At the PBEsol level, ordered YTa0.5Nb0.5O4 [C2] ((001) plane strained biaxially by +1%) shows a directionally averaged hole effective mass (harmonic mean) of 1.820 m₀, a total energy per atom referenced to zero strain of 1.547 meV/atom and a mean in-plane stress σ_∥ (positive = tensile) of 2.264 GPa.
According to TPSS, AlPN2 [R3m] has a directionally averaged hole effective mass (harmonic mean) of 0.422 m₀.